Simulation summary

PBEsol (partly with r²SCAN force constants) + T-matrix and Boltzmann transport predicts that a Cd dopant on a Si site in zinc-blende SiC (charge -2, no free-carrier scattering, 1e20 defects/cm³) (remark: the same calculation in r2SCAN missed its lab check on dopants that give free carriers; the defect's scattering is probably a little low; may not be converged in the phonon mesh; from a small supercell, whose images affect the defect strongly) has a reduction in lattice thermal conductivity at 300 K of 61 % and an excess thermal resistivity at 300 K of 3.2 m K/kW.